rock-salt ThN (Fm-3m) by r2SCAN meta-GGA => degree of current spin polarization (negative when minority-spin dominated) 0.00 %, lowest plasma frequency ω$_p$ along any direction 6.70 eV, ω$_p$ (maximum over directions) 6.70 eV, ρλ product 9.0 10⁻¹⁶ Ω m², ρλ along the best axis 9.0 10⁻¹⁶ Ω m², ρλ along the worst axis 9.0 10⁻¹⁶ Ω m²
sodium tin sulfide (NaSnS$_2$) (Fd$\bar{3}$m, #227) by r2SCAN+rVV10 => degree of current spin polarization (negative when minority-spin dominated) 0.00 %, √⟨v_F²⟩ 3.62 10⁵ m/s, lowest plasma frequency ω$_p$ along any direction 2.94 eV, ρλ product 21.2 10⁻¹⁶ Ω m², ρλ along the best axis 21.2 10⁻¹⁶ Ω m², ρλ along the worst axis 21.2 10⁻¹⁶ Ω m²
magnesium hafnium nitride (MgHf$_3$N$_4$) (Pm$\bar{3}$m, #221) by r2SCAN meta-GGA => degree of current spin polarization (negative when minority-spin dominated) 0.00 %, lowest plasma frequency ω$_p$ along any direction 6.71 eV, ω$_p$ (maximum over directions) 6.71 eV, ρλ product 12.8 10⁻¹⁶ Ω m², ρλ along the best axis 12.8 10⁻¹⁶ Ω m², ρλ along the worst axis 12.8 10⁻¹⁶ Ω m²
niobium disulphide (NbS$_2$) (C2/m, #12) by r2SCAN+rVV10 => degree of current spin polarization (negative when minority-spin dominated) 0.00 %, √⟨v_F²⟩ 3.67 10⁵ m/s, lowest plasma frequency ω$_p$ along any direction 1.32 eV, ρλ product 23.2 10⁻¹⁶ Ω m², ρλ along the best axis 11.8 10⁻¹⁶ Ω m², ρλ along the worst axis 91.1 10⁻¹⁶ Ω m²
erbium gallium silicide (Er$_2$GaSi) (Pmc2$_1$, #26) by r2SCAN+rVV10 => degree of current spin polarization (negative when minority-spin dominated) 5 %, √⟨v_F²⟩ 3.93 10⁵ m/s, lowest plasma frequency ω$_p$ along any direction 2.15 eV, ρλ product 18.8 10⁻¹⁶ Ω m², ρλ along the best axis 9.7 10⁻¹⁶ Ω m², ρλ along the worst axis 39.4 10⁻¹⁶ Ω m²
B2 ruthenium aluminide (Pm$\bar{3}$m, #221) by r2SCAN meta-GGA => degree of current spin polarization (negative when minority-spin dominated) 0.00 %, lowest plasma frequency ω$_p$ along any direction 8.03 eV, ω$_p$ (maximum over directions) 8.03 eV, ρλ product 5.6 10⁻¹⁶ Ω m², ρλ along the best axis 5.6 10⁻¹⁶ Ω m², ρλ along the worst axis 5.6 10⁻¹⁶ Ω m²
barium scandium hafnium oxide (Ba$_2$ScHfO$_6$) (Fm$\bar{3}$m, #225) by r2SCAN meta-GGA => degree of current spin polarization (negative when minority-spin dominated) -100 %, lowest plasma frequency ω$_p$ along any direction 1.97 eV, ω$_p$ (maximum over directions) 1.97 eV, ρλ product 29.0 10⁻¹⁶ Ω m², ρλ along the best axis 29.0 10⁻¹⁶ Ω m², ρλ along the worst axis 29.0 10⁻¹⁶ Ω m²
Nb2OF4 (Im-3m) by r2SCAN meta-GGA => degree of current spin polarization (negative when minority-spin dominated) -43 %, lowest plasma frequency ω$_p$ along any direction 2.19 eV, ω$_p$ (maximum over directions) 2.19 eV, ρλ product 29.1 10⁻¹⁶ Ω m², ρλ along the best axis 29.1 10⁻¹⁶ Ω m², ρλ along the worst axis 29.1 10⁻¹⁶ Ω m²
intermetallic Ti$_4$Rh$_3$ (R$\bar{3}$, #148) by r2SCAN meta-GGA => degree of current spin polarization (negative when minority-spin dominated) 0.00 %, lowest plasma frequency ω$_p$ along any direction 2.61 eV, ω$_p$ (maximum over directions) 3.36 eV, ρλ product 15.2 10⁻¹⁶ Ω m², ρλ along the best axis 11.8 10⁻¹⁶ Ω m², ρλ along the worst axis 17.9 10⁻¹⁶ Ω m²
YSbTe4 (P4/nmm) by r2SCAN meta-GGA => degree of current spin polarization (negative when minority-spin dominated) 0.00 %, lowest plasma frequency ω$_p$ along any direction 0.52 eV, ω$_p$ (maximum over directions) 8.25 eV, ρλ product 15.3 10⁻¹⁶ Ω m², ρλ along the best axis 10.3 10⁻¹⁶ Ω m², √⟨v_F²⟩ 13.82 10⁵ m/s
Sn4As (R-3m) by r2SCAN meta-GGA => degree of current spin polarization (negative when minority-spin dominated) 0.00 %, lowest plasma frequency ω$_p$ along any direction 5.33 eV, ω$_p$ (maximum over directions) 6.82 eV, ρλ product 13.9 10⁻¹⁶ Ω m², ρλ along the best axis 12.2 10⁻¹⁶ Ω m², ρλ along the worst axis 19.4 10⁻¹⁶ Ω m²
intermetallic Ti$_3$V$_2$Sn$_3$ (P6$_3$/mcm, #193) by r2SCAN meta-GGA => degree of current spin polarization (negative when minority-spin dominated) 0.00 %, lowest plasma frequency ω$_p$ along any direction 1.19 eV, ω$_p$ (maximum over directions) 2.28 eV, ρλ product 39.0 10⁻¹⁶ Ω m², ρλ along the best axis 21.4 10⁻¹⁶ Ω m², ρλ along the worst axis 66.1 10⁻¹⁶ Ω m²
intermetallic HgCdZn (C2/c, #15) by r2SCAN+rVV10 => degree of current spin polarization (negative when minority-spin dominated) 0.00 %, √⟨v_F²⟩ 10.87 10⁵ m/s, lowest plasma frequency ω$_p$ along any direction 6.12 eV, ρλ product 12.3 10⁻¹⁶ Ω m², ρλ along the best axis 11.3 10⁻¹⁶ Ω m², ρλ along the worst axis 14.7 10⁻¹⁶ Ω m²
Ag3Zn5Al3 (P3m1) by r2SCAN meta-GGA => degree of current spin polarization (negative when minority-spin dominated) 0.00 %, lowest plasma frequency ω$_p$ along any direction 5.90 eV, ω$_p$ (maximum over directions) 6.56 eV, ρλ product 14.0 10⁻¹⁶ Ω m², ρλ along the best axis 13.9 10⁻¹⁶ Ω m², ρλ along the worst axis 14.3 10⁻¹⁶ Ω m²
HfSe (P4/nmm) by r2SCAN+D4 => degree of current spin polarization (negative when minority-spin dominated) 0.00 %, √⟨v_F²⟩ 3.79 10⁵ m/s, plasma frequency along the a axis 3.28 eV, plasma energy along the b direction 3.28 eV, Drude plasma frequency for E ∥ c 1.93 eV, lowest plasma frequency ω$_p$ along any direction 1.93 eV
magnesium hafnium sulfide (MgHf$_3$S$_6$) (I4$_1$/amd, #141) by r2SCAN+rVV10 => degree of current spin polarization (negative when minority-spin dominated) 0.00 %, √⟨v_F²⟩ 3.10 10⁵ m/s, lowest plasma frequency ω$_p$ along any direction 2.34 eV, ρλ product 30.1 10⁻¹⁶ Ω m², ρλ along the best axis 29.5 10⁻¹⁶ Ω m², ρλ along the worst axis 31.3 10⁻¹⁶ Ω m²